{"compound": "wurtzite AlN", "system": "B-for-Al substitution adjacent to a B-for-Al substitution, charge +1, spin 1/2, about C1 symmetry, nucleus: Al with 4 N at 1.88 to 1.93 Å, 4.29 Å from the atom with the most spin", "method": "DD-PBE0 on HSE06 geometries", "quadrupole coupling eQVzz/h of ²⁷Al [MHz]": 2.22, "net spin on the atom (in its Voronoi cell) [electrons]": 0.011}